[HSE06+D3] PdCl2 (C2/m): computed electronic band gap = 2.31 eV
[r²SCAN] Mn3CuN (manganese copper nitride) (P4/mmm, tetragonal): computed electronic band gap = 0.00 eV
[r2SCAN+rVV10] Cs2SiTe3 (C2/m, monoclinic): computed electronic band gap = 1.34 eV
[HSE] Li2HfF6 (lithium hexafluorohafnate) (P-31m, trigonal): computed electronic band gap = 9.90 eV
[r2SCAN+rVV10] RbScTiO4 (P21/m): computed electronic band gap = 3.90 eV
[HSE] PbF4 (lead tetrafluoride) (I4/mmm, tetragonal): computed electronic band gap = 3.84 eV
[HSE] Si16Sb8As30Te9 (P-3): computed electronic band gap = 0.45 eV
[HSE] TiCaSrO4 (Ama2, orthorhombic): computed electronic band gap = 5.76 eV